When AlVSi2S2 in P4mm, No. 99 is calculated with PBE, the near-Fermi-level density of states (DOS, window half-width ≈ 0.2 eV) is 0.583 states/eV per atom.
When an isolated sheet of NbSSe (both in-plane lattice constants changed by -3%) is calculated with r2SCAN, the near-Fermi-level density of states (DOS, window half-width ≈ 0.2 eV) is 0.838 states/eV per atom.
When HfTaNbSe6 in P3m1, No. 156 is calculated with r2SCAN+rVV10, the near-Fermi-level density of states (DOS, window half-width ≈ 0.2 eV) is 0.462 states/eV per atom.
When Nb2VN3 in Immm, No. 71 is calculated with revPBE, the near-Fermi-level density of states (DOS, window half-width ≈ 0.2 eV) is 0.554 states/eV per atom, the spin polarization near E_F is 28.60 % and the largest single-site spin moment (m_max) is 1.290 μB.
We ran PBE on an isolated sheet of vanadium(IV) oxide and found that its near-Fermi-level density of states (DOS, window half-width ≈ 0.2 eV) is 0.466 states/eV per atom, its spin polarization near E_F is -67.88 % and its largest single-site spin moment (m_max) is 0.746 μB.
When Ti3AlN4 in R-3m, No. 166 is calculated with LDA, the near-Fermi-level density of states (DOS, window half-width ≈ 0.2 eV) is 0.357 states/eV per atom.
We ran PBEsol on TaW4C5 in P-6m2, No. 187 (+1.5% equibiaxial strain in (0001)) and found that its near-Fermi-level density of states (DOS, window half-width ≈ 0.2 eV) is 0.268 states/eV per atom, its strain energy E_s is 12.12 meV atom⁻¹ and its direction-averaged in-plane stress σ_ip (positive for tension) is 12.06 GPa.
We ran LDA on MnCo2 in P-3m1, No. 164 (+2% [1-100] uniaxial strain) and found that its near-Fermi-level density of states (DOS, window half-width ≈ 0.2 eV) is 1.593 states/eV per atom, its mean Fermi velocity ⟨v_F⟩ is 2.794 10⁵ m/s, its strain energy E_s is 5.439 meV atom⁻¹ and its uniaxial tensile stress (negative in compression) is 8.776 GPa.